[harmonic transition-state theory on r2SCAN+rVV10//rev-vdW-DF2] the reaction CH3CHC(C)O* + O* → CH2CHC(C)O* + OH* on Ru(10-15) (remark: the same calculation in rev-vdW-DF2 missed its lab check on barriers): log10 k_fwd (s⁻¹ per site, unit coverages) at 200 °C = -4.4, log10 k_fwd (s⁻¹ per site, unit coverages) at 300 °C = -1.5, log10 k_fwd (s⁻¹ per site, unit coverages) at 400 °C = 0.6, log10 of the reverse rate constant in s⁻¹ at 300 °C, per site at unit coverages = -0.8
[harmonic transition-state theory on r2SCAN+rVV10//rev-vdW-DF2] reaction MoH2(Cp)* → MoH(Cp)* + H* on Mo(321) (remark: the same calculation in rev-vdW-DF2 missed its lab check on barriers; the barrier may be far too high, as the path may not begin at the reactant's lowest pose): log10 of the forward rate coefficient in s⁻¹ at 200 °C = 8.1, log10 of the forward rate coefficient in s⁻¹ at 300 °C = 9.2, log10 of the forward rate coefficient in s⁻¹ at 400 °C = 10.0, log10 of the reverse rate constant in s⁻¹ at 300 °C, per site at unit coverages = 7.4
[harmonic transition-state theory on r2SCAN+rVV10//rev-vdW-DF2] reaction Rh(acac)(cod)* → Rh(cyclo[CCH2CH2CHCHCH2CH2CH])(acac)* + H* on Rh(211), acac: acetylacetonate, cod: 1,5-cyclooctadiene (remark: the same calculation in rev-vdW-DF2 missed its lab check on barriers; the slab's lower magnetic state isn't used): log10 of the forward rate coefficient in s⁻¹ at 200 °C = 12.4, log10 of the forward rate coefficient in s⁻¹ at 300 °C = 12.6, log10 of the forward rate coefficient in s⁻¹ at 400 °C = 12.7, log10 of the reverse rate constant in s⁻¹ at 300 °C, per site at unit coverages = 0.4, common logarithm of the reaction probability per molecule striking the surface from the gas at 300 °C = 0.0
[harmonic transition-state theory on RPBE//rev-vdW-DF2] decomposition of surface-bound CCF2 to surface-bound CCF and fluorine adatom on Ir(111): log10 of the forward rate coefficient in s⁻¹ at 200 °C = 2.5, log10 of the forward rate coefficient in s⁻¹ at 300 °C = 4.3, log10 of the forward rate coefficient in s⁻¹ at 400 °C = 5.6, log10 of the reverse rate constant in s⁻¹ at 300 °C, per site at unit coverages = 9.6